Simulation summary

Q: What does PBE give for the (100) surface plane of orthorhombic HfTiO4 (hafnium titanate) (Pmn2_1, No. 31) (d_slab = 7.8 Å)?
A: The electron affinity is 3.57 eV.

Q: What does PBE give for the (110) surface plane of tetragonal CuSnP2 (I-42d, No. 122) (d_slab = 5.9 Å)?
A: The work function is 4.92 eV.